PET-OMat-S (machine-learned potential) run on ruthenium cobalt silicide (RuCoSi4) (space group R-3m) (remark: without LO-TO splitting) finished: top zone-centre optical mode = 347 cm^-1
DFT-HSE06 run on titanium chromium niobium oxide (TiCr2NbO8) (space group C222), at 6 GPa finished: magnetic moment = 0.4 Bohr magnetons per atom
DFT-r2SCAN run on lutetium copper phosphide (LuCu3P2) (space group P-3m1) finished: density = 8.198 g/cc, mean NN distance = 2.434 Å, unit-cell parameter a = 3.922 Å, cell length c = 6.501 Å, average distance from the Lu site to its 14 nearest neighbors = 3.002 Å
DFT-PBEsol run on intermetallic FeCo5Pd (space group R3m), -2.4% [11-20] uniaxial strain finished: atomic volume = 11 Å^3/atom